Calculated properties

| Formula | Case | Functional | Ligand carboxyl O–Si Wiberg bond order | Si–hydroxido Wiberg BO |
|---|---|---|---|---|
| aqueous-phase [Si(C3H3O4)(OH)3] | tetrahedral, singlet, ligand bound by 1 carboxyl O, protonated at carboxyl O; ligand, in any protonation state: malonate | ωB97M-V/SMD//B3LYP-D4 with no outer waters | 0.60 | 0.78 |